According to revPBE, lutetium zinc lead carbide (Lu6ZnPbC2) (No. 123) (remark: doubtful: it includes the strain energy of another functional's geometry) has a formation energy per atom of -0.45 eV/atom. According to MACE-MPA-0 (machine-learned potential), lithium copper oxide (LiCu7O4) (No. 12) has a formation energy per atom of -0.67 eV/atom. According to PBE+D3(BJ), Mg2AsCl (No. 156) (+1.2% biaxial strain in the (0001) plane) has a lowest q = 0 optical phonon frequency ν_opt (minus sign if imaginary) of 91.22 cm-1. At the DFT-LDA level, indium oxide (In6O) (No. 166) shows a mean density of states in a window of roughly ±0.4 eV centred on E_F of 0.406 states/eV per atom.